formula	space group	case	method	result
BiBrCl4	C2/c	-	r2SCAN+rVV10	layer exfoliation energy 7.3 meV/Å²; energy cost per atom of exfoliating a layer 24 meV/atom; interlayer binding energy for an energetically more favourable stacking 10.2 meV/Å²; monolayer ionization potential 7.57 eV
FeCoSn2(100) slab	P2/m, #10	top layer half a plane of Fe, then Co	DFT-r2SCAN	m_loc of the uppermost Fe sites 2.90 μB